Computed values

Q: What does ωB97X-D3(BJ) give for gaseous GeMe2I2 (name: diiododimethylgermane)?
A: The Ge–C distance (center to ligand) is 1.938 Å, the Ge–I distance (center to ligand) is 2.493 Å, the C-Ge-C bond angle is 116 deg, the C-Ge-I bond angle is 108 deg and the I-Ge-I bond angle is 108 deg.

Q: What does ωB97X-D3(BJ) give for gaseous GeMe(NMe2) (name: (dimethylamido)(methyl)germanium)?
A: The Ge–C distance (center to ligand) is 1.996 Å, the Ge–N interatomic distance is 1.825 Å and the C-Ge-N bond angle is 100 deg.

Task: estimate the ωB97X-D3(BJ) result for gaseous GeMe2Cl2 (name: dichlorodimethylgermane).
Answer: Ge–C distance (center to ligand) 1.930 Å, Ge–Cl distance (center to ligand) 2.151 Å, C-Ge-C bond angle 118 deg, C-Ge-Cl bond angle 108 deg and Cl-Ge-Cl bond angle 106 deg

Q: What does ωB97X-D3(BJ) give for gaseous GeMeF (name: fluoro(methyl)germanium)?
A: The Ge–C interatomic distance is 1.976 Å, the Ge–F interatomic distance is 1.769 Å and the C-Ge-F bond angle is 95 deg.

Task: estimate the ωB97X-D3(BJ) result for gaseous GeEt2⁺ (doublet, cation of: diethylgermanium).
Answer: Ge–C distance (center to ligand) 1.944 Å and C-Ge-C bond angle 119 deg

Q: What does ωB97X-D3(BJ) give for gaseous GeMe2⁻ (doublet, anion of: dimethylgermanium)?
A: The Ge–C distance (center to ligand) is 2.053 Å and the C-Ge-C bond angle is 93 deg.

Task: estimate the ωB97X-D3(BJ) result for gaseous GeEtCl2 (name: dichloro(ethyl)germanium).
Answer: Ge–C distance (center to ligand) 1.970 Å, Ge–Cl distance (center to ligand) 2.161 Å, C-Ge-Cl bond angle 108 deg and Cl-Ge-Cl bond angle 106 deg

Task: estimate the PBE0-D3(BJ) result for gaseous GeMe3(hmds) (hmds: bis(trimethylsilyl)amido).
Answer: Ge-C bond length (central atom to ligand) 1.951 Å, Ge-N bond length (central atom to ligand) 1.870 Å, q_IAO of the central Ge 1.10 e and Bader charge of the central Ge atom 1.75 e

Task: estimate the ωB97X-D3(BJ) result for gaseous GeMe(NH2)2 (name: diamido(methyl)germanium).
Answer: Ge–C interatomic distance 1.967 Å, Ge–N distance (center to ligand) 1.851 Å, minimum bond angle θ(C–Ge–N) 106 deg, maximum bond angle θ(C-Ge-N) 109 deg and N-Ge-N bond angle 103 deg

Task: estimate the ωB97X-D3(BJ) result for gaseous GeMe(OH)⁺ (doublet, cation of: hydroxo(methyl)germanium).
Answer: Ge–C interatomic distance 1.975 Å, Ge–O interatomic distance 1.714 Å and C-Ge-O bond angle 109 deg

Task: estimate the PBE0-D3(BJ) result for gaseous Ge(iPr)4.
Answer: Ge-C bond length (central atom to ligand) 1.982 Å, q_IAO of the central Ge 0.88 e and Bader charge of the central Ge atom 1.51 e

Q: What does ωB97X-D3(BJ) give for gaseous GePhCl3 (name: trichloro(phenyl)germane)?
A: The Ge–C distance (center to ligand) is 1.915 Å, the Ge–Cl distance (center to ligand) is 2.128 Å, the minimum bond angle θ(C–Ge–Cl) is 111 deg, the maximum bond angle θ(C-Ge-Cl) is 113 deg, the Cl-Ge-Cl bond angle (min.) is 107 deg and the largest Cl–Ge–Cl bond angle is 108 deg.

Task: estimate the PBE0-D3(BJ) result for gaseous GeMe3(NiPr2).
Answer: Ge-C bond length (central atom to ligand) 1.950 Å, Ge-N bond length (central atom to ligand) 1.847 Å, q_IAO of the central Ge 1.09 e and Bader charge of the central Ge atom 1.76 e

Q: What does ωB97X-D3(BJ) give for gaseous GeMe(SiH3)⁺ (doublet, cation of: methyl(silyl)germanium)?
A: The Ge–C interatomic distance is 1.925 Å, the Ge–Si interatomic distance is 2.444 Å and the C-Ge-Si bond angle is 120 deg.

Q: What does ωB97X-D3(BJ) give for gaseous GeMe3Br (name: bromotrimethylgermane)?
A: The Ge–C distance (center to ligand) is 1.940 Å, the Ge–Br interatomic distance is 2.327 Å, the Br-Ge-C bond angle is 106 deg and the C-Ge-C bond angle is 113 deg.

Task: estimate the PBE0-D3(BJ) result for gaseous Ge(CH2tBu)Cl3.
Answer: Ge-C bond length (central atom to ligand) 1.939 Å, Ge-Cl bond length (central atom to ligand) 2.139 Å, q_IAO of the central Ge 1.02 e and Bader charge of the central Ge atom 1.83 e

Task: estimate the ωB97X-D3(BJ) result for gaseous GeMeBr3⁺ (doublet, cation of: tribromo(methyl)germane).
Answer: Ge–C interatomic distance 1.913 Å, shortest Ge–Br bond length (central atom to ligand) 2.217 Å, longest Ge–Br distance from the central atom to a ligand 2.348 Å, Br-Ge-Br bond angle (min.) 76 deg, largest Br–Ge–Br bond angle 111 deg and minimum bond angle θ(Br–Ge–C) 114 deg

Task: estimate the PBE0-D3(BJ) result for gaseous GeMe3(SiH3).
Answer: Ge-C bond length (central atom to ligand) 1.956 Å, Ge-Si bond length (central atom to ligand) 2.381 Å, q_IAO of the central Ge 0.75 e and Bader charge of the central Ge atom 1.13 e

Task: estimate the ωB97X-D3(BJ) result for gaseous GeMe(OMe)2⁻ (singlet, anion of: dimethoxo(methyl)germanium).
Answer: Ge–C distance (center to ligand) 2.029 Å, Ge–O distance (center to ligand) 1.889 Å, minimum bond angle θ(C–Ge–O) 92 deg, maximum bond angle θ(C-Ge-O) 99 deg and O-Ge-O bond angle 97 deg

Q: What does ωB97X-D3(BJ) give for gaseous GeMeF2⁺ (singlet, cation of: difluoro(methyl)germanium)?
A: The Ge–C interatomic distance is 1.901 Å, the Ge–F distance (center to ligand) is 1.671 Å, the minimum bond angle θ(C–Ge–F) is 125 deg, the maximum bond angle θ(C-Ge-F) is 126 deg and the F-Ge-F bond angle is 109 deg.

Q: What does ωB97X-D3(BJ) give for gaseous Ge(vinyl)3⁺ (singlet, cation of: trivinylgermanium)?
A: The Ge–C distance (center to ligand) is 1.885 Å and the C-Ge-C bond angle is 120 deg.

Q: What does ωB97X-D3(BJ) give for gaseous GeMe3(SMe) (name: (methanethiolato)trimethylgermane)?
A: The Ge–C distance (center to ligand) is 1.945 Å, the Ge–S interatomic distance is 2.221 Å, the C-Ge-C bond angle (min.) is 110 deg, the largest C–Ge–C bond angle is 111 deg, the minimum bond angle θ(C–Ge–S) is 105 deg and the maximum bond angle θ(C-Ge-S) is 109 deg.

Task: estimate the ωB97X-D3(BJ) result for gaseous GeMe3(SiMe3) (name: trimethyl(trimethylsilyl)germane).
Answer: Ge–C distance (center to ligand) 1.962 Å, Ge–Si interatomic distance 2.366 Å, C-Ge-C bond angle 108 deg and C-Ge-Si bond angle 111 deg

Q: What does ωB97X-D3(BJ) give for gaseous Ge(CH2SiMe3)Cl3⁻ (doublet, anion of: trichloro(trimethylsilylmethyl)germane)?
A: The Ge–C distance (center to ligand) is 1.961 Å, the shortest Ge–Cl bond length (central atom to ligand) is 2.232 Å, the longest Ge–Cl distance from the central atom to a ligand is 2.388 Å, the minimum bond angle θ(C–Ge–Cl) is 95 deg, the maximum bond angle θ(C-Ge-Cl) is 103 deg and the Cl-Ge-Cl bond angle (min.) is 101 deg.

Task: estimate the PBE0-D3(BJ) result for gaseous GeMe2(OH)2.
Answer: Ge-C bond length (central atom to ligand) 1.929 Å, Ge-O bond length (central atom to ligand) 1.782 Å, q_IAO of the central Ge 1.39 e and Bader charge of the central Ge atom 2.04 e

Q: What does ωB97X-D3(BJ) give for gaseous GeMe(OH)3 (name: trihydroxy(methyl)germane)?
A: The Ge–C interatomic distance is 1.920 Å, the Ge–O distance (center to ligand) is 1.775 Å, the minimum bond angle θ(C–Ge–O) is 111 deg, the maximum bond angle θ(C-Ge-O) is 112 deg and the O-Ge-O bond angle is 107 deg.

Q: What does ωB97X-D3(BJ) give for the vapor-phase conversion of GeCl4 and Zn(C2H5)2 into GeCl3CH2CH3 and Zn(C2H5)Cl by exchange of ligands?
A: The r_Ge–C (new bond in product 1) is 1.93 Å, the MBO(Ge–C) for the new bond in the first product is 1.04, the Hirshfeld charge of Ge in the first product is 0.42 e, the r_Zn–Cl (new bond in product 2) is 2.11 Å, the Zn-Cl Mayer BO (bond formed, product 2) is 1.02 and the Hirshfeld atomic charge of Zn in the second reaction product is 0.50 e.

Task: estimate the ωB97X-D3(BJ) result for gaseous GeEtCl⁻ (doublet, anion of: chloro(ethyl)germanium).
Answer: Ge–C distance (center to ligand) 2.033 Å, Ge–Cl interatomic distance 2.357 Å and C-Ge-Cl bond angle 93 deg

Q: What does ωB97X-D3(BJ) give for gaseous GeMe2 (name: dimethylgermanium) (remark: a structure keeps a stray imaginary mode)?
A: The Ge–C distance (center to ligand) is 1.990 Å and the C-Ge-C bond angle is 95 deg.

Task: estimate the ωB97X-D3(BJ) result for gaseous GeMeBr2 (name: dibromo(methyl)germanium).
Answer: Ge–C interatomic distance 1.957 Å, Ge–Br distance (center to ligand) 2.306 Å, Br-Ge-Br bond angle 108 deg and Br-Ge-C bond angle 108 deg

Task: estimate the ωB97X-D3(BJ) result for gaseous GeMe2Br (name: bromodimethylgermanium).
Answer: Ge–C distance (center to ligand) 1.959 Å, Ge–Br interatomic distance 2.324 Å, Br-Ge-C bond angle 106 deg and C-Ge-C bond angle 112 deg

Task: estimate the ωB97X-D3(BJ) result for gaseous GeMe2Br2⁺ (doublet, cation of: dibromodimethylgermane).
Answer: Ge–C distance (center to ligand) 1.914 Å, Ge–Br distance (center to ligand) 2.363 Å, Br-Ge-Br bond angle 75 deg, Br-Ge-C bond angle 111 deg and C-Ge-C bond angle 127 deg